[r²SCAN] Co₂Ni₃ [I4/mmm]: ρ_calc = 9.22 g/cm³, formation energy with respect to competing phases = 8 meV per atom, E_coh = 4.69 eV atom⁻¹, D(EF) = 0.73 per eV per atom; vs experiment: Co0.4Ni0.6 (alloy, Fm-3m): density 9 g/cm³ (film, electrodeposited)
[r²SCAN+rVV10] Zr₂O [P312]: ρ_calc = 6.91 g/cm³, formation energy with respect to competing phases = 29 meV per atom, E_coh = 6.94 eV atom⁻¹, D(EF) = 0.39 per eV per atom
[r²SCAN] Hf2BN [Cmcm]: ρ_calc = 12.92 g/cm³, formation energy with respect to competing phases = 62 meV per atom, E_coh = 7.32 eV atom⁻¹, D(EF) = 0.23 per eV per atom
[r²SCAN+D4] Te₂Se [P3m1]: ρ_calc = 6.07 g/cm³, formation energy with respect to competing phases = 57 meV per atom